Calculated properties

We ran LAK on r2SCAN geometries on an O vacancy (charge +1; the missing O was bonded to 3 Ga; nearest metals Ga at 1.9 Å, Ga at 2.2 Å, Ga at 2.6 Å, Ga at 2.7 Å and Ga at 2.9 Å) in amorphous form of Ga2O3 (remark: not checked against measurements; a learned potential made the glass; this form is never the stable one in HSE06) and found that its standard deviation of the whole ESR pattern from In, Ga and H hyperfine splittings is 123.3 mT, its standard deviation of the whole ESR pattern from In, Ga and H hyperfine splittings (without the nucleus that adds most) is 6.4 mT and its participation ratio of the spin (as a share of a cell of about 180 atoms) is 0.026. We ran scalar-relativistic r2SCAN on the isolated neutral Br–Re diatomic system (lowest electronic state found) and found that its energy of the next electron configuration found above the lowest (1.8 Å apart) is 0.80 eV, its energy of the next electron configuration found above the lowest (2 Å apart) is 0.74 eV and its energy of the next electron configuration found above the lowest (2.2 Å apart) is 0.10 eV. When the reaction Hf(N(CH3)2)(NH2)* → Hf(HN(CH3)2)(NH)* on Hf/N-terminated HfN(100) is calculated with RPBE//rev-vdW-DF2 (remark: the program warned about an electronic state), the activation barrier from the adsorbed reactant is 1.55 eV. We ran r2SCAN on Pt hopping between interstitial positions in zinc-blende SiGe (F-43m) (an ordered alloy, path: the lowest for long-range travel, charge 0) (remark: not checked against measurements) and found that its migration barrier is 0.58 eV, its migration volume (positive if pressure raises the barrier) is -4.2 Å³, its slope of the migration barrier with tensile biaxial strain in the (001) plane (minimum over orientations) is 28 meV/%, its slope of the migration barrier with tensile biaxial strain in the (001) plane (maximum over orientations) is 31 meV/%, its slope of the migration barrier with tensile strain under uniaxial stress along [110] (minimum over orientations) is -16 meV/% and its slope of the migration barrier with tensile strain under uniaxial stress along [110] (maximum over orientations) is 45 meV/%. When bis(cyclopentadienyl)dihydridomolybdenum adsorbed on a full inhibitor layer of acetic acid (bound by AcOH + OH* → C2H3O2* + H2O; 5.4 per nm²), less one molecule per cell, on amorphous Al2O3 film surface with an areal OH density of 7.2/nm² (1.11 nm² cell, gas at 10 Pa) is calculated with transition-state theory on optB88-vdW//r2SCAN+rVV10 (remark: not checked against measurements; one patch of a glass that a learned potential made; the reference layer relaxed to a lower form; the slab has a lower form; with estimated vibrations), the log10 of the equilibrium fractional coverage by the intact molecule, ignoring reactions (250 °C) is -4.5. We ran harmonic transition-state theory on rev-vdW-DF2 on the reaction Ru(PhEt)(chd)* + O* → Ru(cyclo[CH2CHCHCHCHCH])(PhEt)* + OH* on Ru(0001) precovered with 7.5 O per nm² (1.59 nm² cell, PhEt: ethylbenzene, chd: 1,3-cyclohexadiene) (remark: this method missed its lab check on clean surfaces' barriers; may be too fast, as any rise to the separated fragments isn't counted) and found that its log10 of the forward rate constant in s⁻¹ (200 °C, per site at unit coverages) is 3.2, its log10 of the forward rate constant in s⁻¹ (300 °C, per site at unit coverages) is 5.0 and its log10 of the forward rate constant in s⁻¹ (400 °C, per site at unit coverages) is 6.2. We ran r2SCAN+rVV10 on the reaction Si-O + H2O → Si-OH + H-O of one molecule with one Si-O bond in borophosphosilicate glass with three B and two P to 14 Si (modelled as Si28B6P4O75) (at one 1.62 Å bond picked for a low transition state, with the attacked Si bonded to 4 O, and the leaving O to 2 Si at an angle of 133° to the bond) (remark: not checked against measurements; the glass is a bond-switching model) and found that its energy of the molecule beside the bond before it reacts (relative to the free gas and the empty glass) is -0.98 eV. When interstitial N in alpha-quartz SiO2 (P3221) (charge 0, spin 1/2, about C1 symmetry, nucleus: N with 1 O at 1.31 Å and 2 Si at 1.74 Å, part of the defect, 1.31 Å from the atom with the most spin) is calculated with PBEsol on HSE06 geometries, the isotropic ¹⁴N hyperfine coupling a is 4.60 MHz, the axial ¹⁴N hyperfine coupling b (A∥ = a + 2b) is 19.3 MHz, the quadrupole coupling eQVzz/h of ¹⁴N is 3.57 MHz and the net spin on the atom (in its Voronoi cell) is 0.372 electrons.